DFT results

1. Fm-3m Co(100) on P6/mmm YSi2(10-10): r2SCAN+rVV10 interface separation energy 3.37 J/m2, closest atomic contact across the interface 2.21 angstrom, interfacial contact potential -0.19 eV
2. Au(111) deposited on Hf3Al3C5(0001): r2SCAN+rVV10 interface separation energy 3.21 J/m2, closest atomic contact across the interface 2.46 angstrom, interfacial contact potential 2.03 eV
3. PdSb2(100) deposited on monoclinic ZrO2(11-1): r2SCAN+rVV10 (remark: this method failed a lab check: work of separation) interface separation energy 0.52 J/m2
4. LaCu2(10-11) deposited on ThGe(100): r2SCAN+rVV10 interface separation energy 1.89 J/m2, closest atomic contact across the interface 2.45 angstrom, interfacial contact potential -0.68 eV